Computed values

Zr2NbPt9 (P4/mmm) by hybrid DFT (HSE06) -> density of states within about 0.4 eV of the Fermi level 0.498 states/eV per atom
Ti2MoC2Si (P63mc), Al substituting for Ti (3-fold site), 1 in 16 by r2SCAN+SOC -> density of states within about 0.4 eV of the Fermi level 0.321 states/eV per atom
MgSc3Fe8 (R3m), point defect V_Fe[0] (site 2 of 4), 36 atoms/cell by DFT (PBEsol) -> density of states within about 0.4 eV of the Fermi level 0.992 states/eV per atom, spin polarisation near the Fermi level -8.71 %, net spin moment of the cell 28.48 μB, largest spin moment on one atom 1.585 μB
ZrNbAl4 (F-43m) by r2SCAN+SOC -> density of states within about 0.4 eV of the Fermi level 0.395 states/eV per atom